formula & case & functional & remark & Bader charge of the reacting Si atom at the transition state [e] & Bader charge of the reacting O atom at the transition state [e] \\
\hline
(101) α-cristobalite SiO2 bearing 4.9 OCH3 groups per nm² & etch step (*O)3Si(OCH3) + HF(g) + HF(g) → (*O)2SiF(OCH3) + *OH + HF(g) (HF breaking the Si-O back bond, with a second HF as the proton's relay), 1.63 nm² supercell & r2SCAN+rVV10 & charges from the smooth valence density & 3.24 & -1.57 \\